Computed values

* monoclinic IrSnAs [P21/c, #14]: r2SCAN V_zz at the Ir nucleus -2.68 ×10²¹ V/m², EFG asymmetry parameter η at the Ir site 0.98, modulus of the iridium nuclear quadrupole coupling e²Qq/h 52.8 MHz, position of the highest-frequency peak in the iridium NQR spectrum 30.3 MHz